DFT results

Within PBE0-D3(BJ)/SMD//B3LYP-D4, H₂SO₄-mediated W–O bond scission in the WO₃ model cluster WO₂(OH)-OWO₂OH in water (3 further explicit waters, etchant at 1 mol/L, its parts already together, a path on which the metal first binds the new group) (remark: this method missed its lab check; includes the metal's uptake of water; the metal may hold too few waters; forms with a further bridge, which can be much lower, were left out) is found to have a ΔG(separated reactants → reactant complex) at 25 °C of -16.3 kJ/mol, a Gibbs free energy change at 25 °C from the separated reactants to transition state 1 (W-O bond-forming step) of -9.8 kJ/mol, a ΔG of the first intermediate (bond unbroken, new non-aqua ligand on the metal) vs. separated reactants at 25 °C of -11.5 kJ/mol, a relative free energy of TS2 at 25 °C (W-O bond formation, separated reactants taken as zero) of -8.5 kJ/mol, a Gibbs free energy of the second intermediate (bond intact, new non-water ligand on the metal) relative to the separated reactants at 25 °C of -29.2 kJ/mol and a Gibbs free energy change from the isolated reactants to transition state 3 (tungsten–oxygen bond scission) at 25 °C of 3.7 kJ/mol. SiH3(NMe2) adsorbed on α-cristobalite SiO2(101) with 4.9 NH2 per nm² (coverage 0.61 per nm², intact) was studied in ωB97M-V//r2SCAN+rVV10 (remark: not checked against measurements; the surface is metastable, as it has a lower form), where its adsorption energy E_ads (negative = exothermic) equals -0.54 eV. The reaction SnH3* + H* → SnH2* + H2(g) (elimination from an adsorbed fragment; the group's H leaves with the other site's H) at the two atoms of one dimer (Ge-SnH3 and Ge-H) on Ge(001)-(2×1):H surface, apart from the reacting sites (2.56 nm² cell) was studied in RPBE//r2SCAN+rVV10 (remark: not checked against measurements), where its barrier height equals 1.32 eV. Within HISS + one-dimensional multiphonon theory with HSE06 coupling, Mg on Si's site next to Si on N's site in β-Si3N4 (P63/m) (on the N site with 3 Si neighbours at a mean 1.73 Å, net spin 0 μB at charge +1 and 1 μB at charge 0) (remark: from an extrapolated curve; other routes probably dominate; such values missed their lab check badly, and real capture can be far faster) is found to have an electron capture cross-section σn at room temperature via direct multiphonon emission, defect charge q = +1 before capture of 2.1e-22 cm². the reaction NH3* → NH2* + H* on Rh(111) precovered with 3.0 PF3 per nm² (1.01 nm² cell) was studied in rev-vdW-DF2 (remark: this method missed its lab check on clean surfaces' barriers; any barrier to entering the layer is left out), where its apparent activation energy relative to the gas-phase reactant equals 0.14 eV. Within HSE06, Os on Ga's site in beta-Ga2O3 (C2/m) (charge +1, spin 1, on the Ga site with 6 O at a mean 2.00 Å, about Cs symmetry, nucleus: Ga with 6 O at 1.92 to 2.09 Å, 3.11 Å from the atom with the most spin, mean of 2 alike) is found to have a ⁶⁹Ga quadrupole coupling constant of 10.5 MHz, an asymmetry parameter η of 0.46, a spin-up minus spin-down electron count in the atom's Voronoi cell of -0.002 electrons, a s-orbital spin population in the atom's PAW sphere of -0.001 electrons and a spin-up minus spin-down p occupation in the atom's PAW sphere of -0.001 electrons. Within LAK on r2SCAN geometries, a Zn atom (bonded to 4 O; 2.22 Å from the defect) at an O vacancy (charge +2; the missing O was bonded to 2 In and 2 Zn; nearest metals In at 2.2 Å, Zn at 2.2 Å, In at 2.4 Å, Zn at 2.5 Å and Zn at 3.2 Å) in amorphous In-Zn mixed oxide with a molar In-to-Zn ratio of 1:5 (remark: such values missed their lab check; a learned potential made the glass; the structure isn't a minimum in HSE06) is found to have a ⁶⁷Zn quadrupole coupling C_Q (eQV_zz/h) of 32.9 MHz. Within LC-ωPBE-D3(BJ)/SMD//B3LYP-D4, the process CH₃C(O)OOH + GeF(OH)(GeH₃)₂ → CH₃COOH + GeF(OH)(GeH₃)(OGeH₃) in the aqueous phase (undissociated molecules at 1 mol/L in pure water, no explicit solvent) (remark: checked against only a few measurements) is found to have a ΔG_rxn at 25 °C of -379.3 kJ/mol. Within r2SCAN+rVV10, a gain peak (mostly the C-C stretch of CH bonded to two C and Ru) in the infrared difference spectrum (after less before, reacting groups only, field normal to the surface, 20 cm-1 line width) of the step aniline → NHPh* + H* (aniline dissociates at a bond to H) on clean Ru(0001) (1.0 nm² cell) (remark: not checked against measurements; the product may have lower forms) is found to have a ΔIIR gained per cell (equal-height single line) of 1.4 km/mol. The etch step *InCl2 + Cl2(g) → *InCl2-Cl + Cl (on 1 P), where Cl is shared with In (Cl2 splitting its Cl-Cl bond; once the site has reacted with 2 Cl2) on bare (110) facet of InP (1.47 nm² cell) was studied in rev-vdW-DF2//r2SCAN+rVV10 (remark: not checked against measurements; a barrierless path may exist; a higher saddle may lie on the way; a lower path may exist; the reference surface relaxed to a lower form; the saddle covers only a later part of the step), where its activation energy referenced to the starting configuration of the path equals 0.81 eV and its relative energy of the transition state, with the separated reactants as zero equals -2.41 eV. Nb on Hf's site next to interstitial H in monoclinic HfO2 (P21/c) (net spin 1 μB at charge +1 and 0 μB at charge 0, in a metastable form at charge +1) was studied in r²SCAN (remark: a lower electronic state was found; one vibration describes it poorly; such barriers missed their lab check, and real ones can be far lower), where its classical electron trapping barrier from configuration-coordinate potential energy curves, defect charge +1 before capture equals 0.14 eV and its Marcus barrier for electron capture in charge state +1 equals 0.01 eV. Within r2SCAN with half a core hole, an O atom (neighbours Zn at 1.96 Å (which has 4 O), Zn at 2.00 Å (5 O), In at 2.14 Å (4 O), In at 2.42 Å (6 O)) in amorphous In-Zn mixed oxide with a molar In-to-Zn ratio of 2:1 (defect-free, quenched sample 7, 1 eV broadening, energy scale calibrated to ZnO's measured peak) (remark: such values missed their lab check; a learned potential made the glass) is found to have a rising-edge energy at 0.25 Mb in the O K-edge absorption spectrum of 531.27 eV, an O K-edge XAS centroid (528–548 eV) of 538.33 eV, an energy position of peak 1 of 3 in the O K-edge X-ray absorption near-edge structure of 534.5 eV, an energy of the 2nd of 3 maxima in the oxygen K-edge X-ray absorption spectrum of 537.6 eV and an energy of the 3rd of 3 peaks in the O K-edge XAS spectrum of 540.1 eV.